{"formula": "MoReSn2S8", "sg": "No. 187", "case": "Bi-on-Mo substitution, 1 out of 4", "xc": "r2SCAN+D3(BJ)", "remark": "doubtful: the cells may differ in a second way, such as a distortion that only some of them made, so their differences needn't come from the stated change", "density of states within about 0.4 eV of the Fermi energy [states/eV per atom]": 0.208}
{"formula": "Fr2NaRhF6", "sg": "No. 225", "case": "S-on-F substitution, 1 out of 18", "xc": "r2SCAN+D3(BJ)", "remark": "doubtful", "net spin magnetic moment per cell [Bohr magnetons]": 0.333, "largest atomic spin magnetic moment [Bohr magnetons]": 0.169}
{"formula": "Ru2Ni3Cu2", "sg": "R-3m", "case": "(11-20) surface, 5.2 Å film", "xc": "PBEsol", "density of states within about 0.2 eV of the Fermi energy [states/eV per atom]": 1.474, "spin polarization near the Fermi level [%]": -50.79, "largest atomic spin magnetic moment [Bohr magnetons]": 0.754}
{"formula": "(100)-oriented ordered In0.25Ga0.25Al0.5P surface", "sg": "No. 121", "case": "slab thickness = 8.4 Å", "xc": "r2SCAN+rVV10", "calculated electronic band gap [eV]": 1.23}
{"formula": "Hf3Cu4Si4", "sg": "Immm", "xc": "PBEsol", "calculated electronic band gap [eV]": 0.00}
{"formula": "Ba2LaTaO6", "sg": "R-3", "case": "Sr substituting for La, 1 in 4", "xc": "r2SCAN+rVV10", "remark": "doubtful: it includes the strain energy of another functional's geometry", "energy of substitution [eV]": 3.95}
{"formula": "Sc6PTe3Se2", "sg": "C2/m", "case": "Mo substituting for Sc (site 2 of 2), 1 in 18", "xc": "MS-PBEl", "density of states within about 0.4 eV of the Fermi energy [states/eV per atom]": 0.468}
{"formula": "BaMgPt2In", "sg": "No. 119", "case": "Ge-on-In substitution, 1 out of 5", "xc": "LDA", "remark": "doubtful: it includes the strain energy of another functional's geometry", "energy of substitution [eV]": -0.13}
{"formula": "(11-20)-oriented AgCu2 surface", "sg": "No. 164", "case": "slab thickness = 4.0 Å", "xc": "r2SCAN", "average nearest-neighbor distance [angstrom]": 2.495, "film thickness measured between the outermost atomic centers [angstrom]": 2.899, "separation of the closest pair of atoms [angstrom]": 2.359}
{"formula": "Zr4Ag3", "sg": "I4/mmm", "xc": "PBEsol", "second-order elastic constant C33 [GPa]": 134.9, "second-order elastic constant C44 [GPa]": 75.99, "VRH Poisson's ratio": 0.330, "polycrystalline longitudinal elastic wave velocity v_l [km s⁻¹]": 4.667, "transverse acoustic velocity v_T in polycrystalline form [km s⁻¹]": 2.352, "Debye temperature Θ_D from the average sound velocity [K]": 289.5}
{"formula": "WOBr2I2", "sg": "No. 12", "xc": "r2SCAN+rVV10", "E_form [eV/atom]": -1.06}
{"formula": "ZrSc2RhCu2Al3", "sg": "No. 38", "xc": "r2SCAN", "atomic volume [Å³/atom]": 16.8}
{"formula": "SrMoO4", "sg": "P21/c", "case": "(001) surface, 10.5 Å film", "xc": "LDA", "EA [eV]": 3.46}
{"formula": "Hf5ZrS3", "sg": "No. 146", "xc": "N12", "density of states within about 0.4 eV of the Fermi energy [states/eV per atom]": 0.362, "mixing energy relative to Zr2S and Hf2S in the P-3m1 structure [meV per atom]": 0.788}
{"formula": "AgSb3", "sg": "No. 166", "xc": "r2SCAN", "E_form [eV/atom]": 0.12}
{"formula": "HgZn2S3", "sg": "R3m", "case": "(11-20) surface, 7.8 Å film", "xc": "PBEsol", "EA [eV]": 4.23}
{"formula": "SnGe13", "sg": "No. 44", "case": "neutral Ge vacancy (site 1 of 7), 28-site supercell", "xc": "r2SCAN", "mean outward relaxation of the nearest neighbours around the defect [angstrom]": -0.567, "largest atomic shift in the host crystal [angstrom]": 2.219}
{"formula": "ZrSe", "sg": "No. 109", "xc": "r2SCAN", "reflectance (589 nm) [%]": 48.16, "index of refraction at 589 nm": 3.292, "index of refraction at 193 nm": 2.412, "imaginary part of the refractive index at 193 nm": 2.247, "absorption edge at α = 10 μm⁻¹ [eV]": 0.796}
{"formula": "Ag4Cd2SnPbTe8", "sg": "No. 38", "xc": "SevenNet-l3i5 (machine-learned potential)", "K_0 [GPa]": 32}
{"formula": "Au5Ag6Sn", "sg": "No. 71", "case": "neutral Au antisite on the Ag site (next to 4 Ag, 6 Au and 2 Sn), 36-site supercell", "xc": "r2SCAN", "density of states within about 0.4 eV of the Fermi energy [states/eV per atom]": 0.274}
{"formula": "GaAl6P2As5", "sg": "No. 160", "case": "neutral As vacancy (site 1 of 5), pure-element reservoirs, 42-atom supercell", "xc": "HSE06", "remark": "doubtful: it includes the strain energy of another functional's geometry", "defect formation enthalpy ΔH_f [eV]": 3.97}
{"formula": "Ge7Si5", "sg": "No. 6", "case": "neutral Ge vacancy (site 6 of 7), 24-atom supercell, Si-rich conditions", "xc": "LDA", "remark": "doubtful: it includes the strain energy of another functional's geometry", "defect formation enthalpy ΔH_f [eV]": 3.57}
{"formula": "PbCrO4", "sg": "No. 88", "xc": "PBEsol", "E_form [eV/atom]": -1.71, "expt.": "PbCrO4 (P21/c): formation enthalpy = -930.9 kJ/mol, or -1.608 eV/atom (298.15 K)"}
{"formula": "CrRu2", "sg": "No. 12", "xc": "HSE06", "remark": "doubtful: it includes the strain energy of another functional's geometry", "E_form [eV/atom]": 0.46}